{"compound": "reaction Ru(Cp)* + O* → Ru(cyclo[CCHCHCHCH])* + OH* on Ru(10-15)", "method": "harmonic transition-state theory on r²SCAN+rVV10//rev-vdW-DF2", "remark": "the same calculation in rev-vdW-DF2 missed its lab check on barriers; the barrier may be far too high, as the path may not begin at the reactant's lowest pose", "log10(k_f/s⁻¹) at 200 °C, per site at unit coverages": -2.8, "log10(k_f/s⁻¹) at 300 °C, per site at unit coverages": 0.0, "log10(k_f/s⁻¹) at 400 °C, per site at unit coverages": 1.9, "log10(k_rev/s⁻¹) at 300 °C, per site at unit coverages": 3.0}
{"compound": "(001)-oriented polar orthorhombic Hf0.5Zr0.5O2 (space group Pca2_1) between short-circuited titanium-terminated TiN(111) electrodes", "system": "8 cation planes thick, ordered alloy, rock-salt TiN strained to fit the film, abrupt single-domain model, polarization counted from cubic fluorite, with 1/2 O added for each outermost cation at its top interface, at the bottom electrode", "method": "PBEsol with a finer k-mesh on r²SCAN+rVV10 geometries", "remark": "the same calculation in r2SCAN+rVV10 missed its lab check; includes any change in the interface's bonding", "switching-induced shift of the electron injection barrier (P away from minus toward the electrode) [eV]": 0.27}
{"compound": "BH2OC(CH3)(CHC(CH3)(O))* → BH2* + acac* on Mo(110)", "system": "acac: acetylacetonate", "method": "RPBE//rev-vdW-DF2", "remark": "not checked against measurements", "reaction energy with each species adsorbed separately [eV]": -0.53}
{"compound": "CH3C/CoAl(110), Al/Co-terminated surface", "system": "A = 0.91 nm²", "method": "r²SCAN+rVV10//rev-vdW-DF2", "remark": "not checked against measurements; a forced packing, past saturation; the energy of spin polarization is rev-vdW-DF2's; the slab's lower magnetic state isn't used", "average formation energy per adsorbate with respect to CH4 and H2 gases, 9.9 adsorbates/nm² [eV]": 2.25}
{"compound": "RhCp(CO)2/SiH2Cl2 thermal ALD process for RhSi on Si-terminated RhSi(011) (MnP type, b < a < c setting)", "system": "doses: 10 Pa for 2 s then 100 Pa for 10 s, with 5 s purges", "method": "a mean-field microkinetic model on rev-vdW-DF2 (worse than guessing on published processes)", "remark": "this model missed its lab check; the model has no sink for the precursor's carbon, so any that stays limits growth; some by-products' volatility is assumed; self-limited growth, with solid C favoured", "net GPC (Rh, 300 °C) [atoms/nm²]": 2.5, "net GPC (Si, 300 °C) [atoms/nm²]": 2.5}
{"compound": "the gas-phase dissociation WO2I → WOI + O", "method": "r²SCAN-D4//ωB97X-D3(BJ)", "remark": "not checked against measurements", "energy required to break the bond at T = 0 K [eV]": 7.32}
{"compound": "dried amorphous SiO2, with strained, exposed Si and 1.4 free OH per nm²", "system": "reaction O-H* + Hf(NEtMe)4 → O-Hf(NEtMe)3* + HNEtMe (Hf(NEtMe)4 = tetrakis(ethylmethylamido)hafnium), 1.45 nm² cell", "method": "rev-vdW-DF2//r²SCAN+rVV10", "remark": "not checked against measurements; one patch of a glass that a learned potential made; the path is probably at a poor site; the slab has a lower form", "energy change of reaction from isolated reactants to adsorbed products [eV]": -2.04, "ΔE_r for non-interacting reactants going to non-interacting products [eV]": -1.58, "by-product desorption energy [eV]": 0.46}
{"compound": "H3PO4-assisted hydrolysis of the Si–O bond in the SiO2 cluster model SiF3-OSi(OH)2F in aqueous solution", "system": "3 extra explicit H2O, [etchant] = 1 M, associative pathway", "method": "PBE0-D3(BJ)/SMD//B3LYP-D4", "remark": "this method missed its lab check", "ΔG(separated reactants → reactant complex) at 25 °C [kJ mol⁻¹]": 3.6, "ΔG(INT1, adduct) at 25 °C relative to separated reactants [kJ mol⁻¹]": 11.7, "free energy of the hydrogen-transfer transition state TS2 with respect to the isolated reactants at 25 °C [kJ mol⁻¹]": 19.7, "ΔG(separated reactants → adduct Int2) at 25 °C [kJ mol⁻¹]": 7.3, "TS3 free energy vs. free reactants (H transfer with Si-O bond rupture, 25 °C) [kJ mol⁻¹]": 37.2, "G_rel of the product complex (25 °C, reference: infinitely separated reactants) [kJ mol⁻¹]": 22.6}
{"compound": "cubic zinc telluride", "space_group": "#216", "system": "γ-line for a rigid shift of 1/6[11-2] on the (111) plane, glide-set plane, 2% in-plane biaxial compression", "method": "DFT (r2SCAN)", "remark": "not checked against measurements", "γ_us (normal relaxation only) [mJ/m²]": 674, "fractional slip displacement at the energy maximum, relaxed only along the plane normal": 0.5, "ideal shear strength (atoms relaxed only normal to the slip plane) [GPa]": 9.42, "γ-surface energy at the full slip vector, atoms relaxed only perpendicular to the slip plane [mJ/m²]": 18.5}
{"compound": "dissociation of adsorbed CHCHCHCHCH into adsorbed CHCHCHCHC and H on W(110)", "method": "optB88-vdW//rev-vdW-DF2", "remark": "not checked against measurements", "reaction energy with each species adsorbed separately [eV]": -0.63}
{"compound": "an O vacancy with added 2 F near the interface of orthorhombic Hf0.5Zr0.5O2(100) on amorphous SiO2", "system": "0.7 Å into the orthorhombic Hf0.5Zr0.5O2 from interface 1", "method": "hybrid DFT (HSE06)", "remark": "one site in one model; shallow levels aren't counted", "stable charge across the gap of orthorhombic Hf0.5Zr0.5O2 [e]": 0.00}
{"compound": "Ga-doped wurtzite Al0.83Sc0.17N with Ga on 16.7% of cation sites", "system": "fully relaxed Al32Sc8Ga8N48 supercell, one special quasi-random structure", "method": "DFT-PBEsol", "κ_⊥ (static, perpendicular to c, fixed strain)": 9.47, "ε_∥(0) for E ∥ c at fixed strain": 11.71}
{"compound": "interstitial B at the metastable form of the coincidence interface of IrAl(110) with O-terminated α-quartz SiO2(0001)", "system": "lowest-energy interstitial site, 1 solute per 1.27 nm², 10:6 surface-cell coincidence, twist 0°, SiO2 strain 1.4% and -0.6%", "method": "DFT (r2SCAN)", "remark": "not checked against measurements; an idealized interface, with no sites tried inside the SiO2; the partner has distorted; the clean interface may be only metastable; the host has moments that may be an artifact", "energy change on segregation from an interstitial site in bulk IrAl (negative if energetically favourable) [eV]": -5.73}
{"compound": "gas-phase dissociative ionization e⁻ + MeN=CH2 → CH2NCH2 + H⁺ + 2 e⁻", "system": "parent molecule: N-methylmethanimine", "method": "r²SCAN-D4//ωB97X-D3(BJ)", "thermochemical threshold E_th(0 K) [eV]": 17.04}
{"compound": "orthorhombic titanium disilicide", "space_group": "#70", "system": "C54 phase, b < a < c, (011)[01-1] shear, all other stress components relaxed", "method": "DFT (r2SCAN)", "interatomic distance of the most elongated Ti-Si neighbor pair at 0% applied shear strain [Å]": 2.740, "interatomic distance of the most elongated Ti-Si neighbor pair at 1.4% applied shear strain [Å]": 2.754, "interatomic distance of the most elongated Ti-Si neighbor pair at 3.5% applied shear strain [Å]": 2.776, "interatomic distance of the most elongated Ti-Si neighbor pair at 7% applied shear strain [Å]": 2.815, "interatomic distance of the most elongated Ti-Si neighbor pair at 10.5% applied shear strain [Å]": 2.861, "interatomic distance of the most elongated Ti-Si neighbor pair at 14% applied shear strain [Å]": 2.913}
{"compound": "a-InGaZnO4 (cooling rate 270 K/ps)", "system": "O atom (bonded to 2 Ga and 1 Zn; 2.90 Å from the defect) at an O vacancy (charge 0; the missing O was bonded to 2 In and 1 Ga; nearest metals In at 1.0 Å, In at 2.2 Å, Ga at 2.9 Å, Ga at 3.4 Å and Zn at 3.7 Å)", "method": "HSE06 on r²SCAN geometries", "remark": "such values missed their lab check; a learned potential made the glass; the structure isn't a minimum in HSE06", "¹⁷O quadrupolar coupling constant C_Q [MHz]": 4.07}
{"compound": "interstitial F in amorphous In-Ga oxide (In:Ga = 3:1)", "system": "at a site where it rests at charge -1 as a fluoride ion, with F bonded to Ga at 2.02 Å, In at 2.39 Å, In at 2.44 Å, Fermi level at the conduction band minimum, against ½F2", "method": "hybrid DFT (HSE06)", "remark": "a learned potential made the glass; not checked against measurements; one site in one model", "E_f (q = -1) [eV]": -2.44}
{"compound": "amorphous Ta50N32O18 with one added Rh atom", "system": "initial guess: largest voids, structure relaxed, mean across sites", "method": "RPBE on r²SCAN geometries", "remark": "not checked against measurements; a learned potential made the glass; the glass settled further at some sites", "solution energy relative to bulk Rh [eV]": 0.07}
{"compound": "the gas-phase reaction Y(NiPr2)3 → YH(NiPr2)2 + iPrN=CMe2", "method": "ωB97M-V//PBE0-D3(BJ)", "remark": "not checked against measurements; the saddle lies below the separated products", "one-step enthalpy of the transition state relative to the reactants at 298 K [kJ mol⁻¹]": 92.0, "Gibbs free energy of activation at 298 K and 1 bar (one step) [kJ mol⁻¹]": 95, "Gibbs free energy of activation at 500 K and 1 bar (one step) [kJ mol⁻¹]": 95, "Gibbs free energy of activation at 700 K and 1 bar (one step) [kJ mol⁻¹]": 95}
{"compound": "an adlayer of NH3 on Co/Si-terminated CoSi(100)", "system": "1.17 nm² cell", "method": "harmonic free energies on RPBE//rev-vdW-DF2", "remark": "not checked against measurements; rough, and ignores reactions", "θ_eq at 200 °C and 10 Pa NH3 [per nm²]": 0.0, "θ_eq at 300 °C and 10 Pa NH3 [per nm²]": 0.0, "θ_eq at 400 °C and 10 Pa NH3 [per nm²]": 0.0}
{"compound": "InAs (F-43m) with S on 3.12% of the As sites (5.6×10²⁰ cm⁻³)", "system": "periodic array of neutral dopants, at the undoped r2SCAN+rVV10 lattice, no spin-orbit coupling", "method": "TASK on r²SCAN geometries", "remark": "not checked against measurements", "number of conduction electrons per impurity atom": 1}
{"compound": "RhAl", "space_group": "Pm-3m", "system": "free-standing 0.81 nm diameter [111] nanowire, 20 atoms per repeat, as Al10Rh10, 300 K, current along the wire", "method": "RPBE on rescaled r²SCAN geometries", "remark": "not checked against measurements", "ballistic conductance for a Fermi level shift of -0.2 eV [G₀]": 3.20, "ballistic conductance for a Fermi level shift of -0.1 eV [G₀]": 3.89, "ballistic conductance for a Fermi level shift of +0.1 eV [G₀]": 3.92, "ballistic conductance for a Fermi level shift of +0.2 eV [G₀]": 4.70}
{"compound": "hexagonal aluminum nitride", "space_group": "#186", "system": "wurtzite-type, compressed along [0001] with transverse and shear stresses relaxed to zero", "method": "DFT (r2SCAN)", "effective elastic modulus of the slowest sound wave at a compressive strain of 8% [GPa]": 27.2}
{"compound": "one K atom on free-standing monolayer 1H-WS2 with a vacancy of one W and three of its S neighbours (cut from the upper face)", "method": "RPBE on r²SCAN+rVV10 geometries", "remark": "not checked against measurements", "E_a for penetration of the sheet from above, from the landing site [eV]": 3.48, "through-sheet diffusion barrier from below, starting at the landing site [eV]": 3.49}
{"compound": "gaseous NS", "system": "name: nitrogen monosulfide", "method": "ωB97M-V//ωB97X-D3(BJ)", "E(cation, optimized) − E(cation, neutral geometry) [eV]": -0.16, "anion energy change on optimisation from the neutral molecule's geometry [eV]": -0.19}
{"compound": "amorphous In-Ga-Zn oxide (In:Ga:Zn = 2:1:2)", "system": "Zn atom (with a share of the trapped electrons; neighbours O at 1.92, 1.98 and 2.07 Å; nearest metal In at 2.62 Å; 4.04 Å from the defect) at interstitial H (charge -1; as a hydroxyl; nearest metals Zn at 2.4 Å, Zn at 2.4 Å, Zn at 2.6 Å, In at 2.9 Å and In at 3.0 Å)", "method": "DFT (r2SCAN)", "remark": "not checked against measurements; a learned potential made the glass; it may ionize in a larger cell; metals trap two of the electrons, and in HSE06 such forms are almost never as stable as charge +1; includes a lasting rearrangement of the glass; without the cell's charged background, about 0.2 eV higher per unit of positive charge; with the core hole its sign may differ", "initial-state Zn 1s core-level binding energy shift relative to the Zn average in the defect-free film [eV]": 0.20, "Zn 1s binding energy shift without final-state effects, relative to the same atom in the absence of the defect [eV]": 0.47}
{"compound": "4H-silicon carbide", "system": "Ta_i center, overall spin moment 1 μB when the defect charge is 0, 0 μB when it is -1", "method": "hybrid DFT (HSE06)", "remark": "such values missed their lab check", "emission bandwidth at 0 K for hole capture by a center of charge -1 [eV]": 0.39}
{"compound": "the gas-phase reaction [Pb(NMe2)2]2 → 2 Pb(NMe2)2", "method": "ωB97M(2)//PBE0-D3(BJ)", "remark": "not checked against measurements", "298 K dissociation enthalpy [kJ mol⁻¹]": 148.8}
{"compound": "one added water molecule (whole or as two hydroxyls) in amorphous In-Ga oxide (In:Ga = 1:1)", "system": "at a site beside a void where it rests at charge 0 as two hydroxyls, with O bonded to In at 2.12 Å, In at 2.17 Å, and O bonded to Ga at 1.99 Å, Ga at 2.09 Å, In at 2.27 Å", "method": "HISS", "remark": "a learned potential made the glass; not checked against measurements, and a related check on crystals missed; one site in one model; includes a lasting rearrangement of the glass", "E(2 OH) − E(intact molecule) [eV]": 0.03}
{"compound": "gas-phase reaction [AlH2(vinyl)]2 → 2 AlH2(vinyl)", "method": "PBE0-D3(BJ)", "remark": "not checked against measurements", "298 K dissociation enthalpy [kJ mol⁻¹]": 143.2, "entropy of reaction at 298 K and 1 bar [J/(mol K)]": 176}
{"compound": "HfI4/hydroxylated m-HfO2(-111), OH density 2.3 nm⁻² terminal and 2.3 nm⁻² bridging", "system": "coverage 0.76 per nm², reacted: split into HfI3 (on Hf and O) and I (on Hf), 1 Hf-I bond opened", "method": "r²SCAN+rVV10", "remark": "not checked against measurements; other products may be lower", "reactive chemisorption energy, gas-phase reference (negative = exothermic) [eV]": -3.35}
{"compound": "S-decorated 52.2° Σ75 (3 -4 0)/(2 -11 10) asymmetric GB of CsCl-structured NiAl", "system": "lowest-energy structure located, 3.25 solutes per nm²", "method": "LAK + Landauer transport", "remark": "the same calculation in r2SCAN missed its lab check on pure metals' clean boundaries; the solute changed the boundary's structure; may not be converged", "change in specific resistance relative to the clean grain boundary [fΩ m²]": 0.266, "areal resistance [fΩ m²]": 1.04, "average electron reflection coefficient, incident from the (3 -4 0) grain [%]": 51.5, "average electron reflection coefficient, incident from the (2 -11 10) grain [%]": 52.1, "Landauer conductance per unit area [×10¹⁵ S/m²]": 0.4964}